Simulation summary

| compound | system | theory | largest span of ¹⁹F's shielding [ppm] |
|---|---|---|---|
| tetragonal barium tin tetrafluoride | element: F | an NMR calculation (GIPAW in r2SCAN-L) | 130 |